## Pt-Al-Sn compound PtAl4Sn [P4/mmm, no. 123]
PET-OMat-S (machine-learned potential) results
lowest optical-branch frequency at the BZ center (negative for an imaginary mode): 63.74 1/cm

## SbNTe [P21/c], +2% biaxial strain in the (001) plane
HSE06+D3(BJ) results
calculated E_gap: 1.14 eV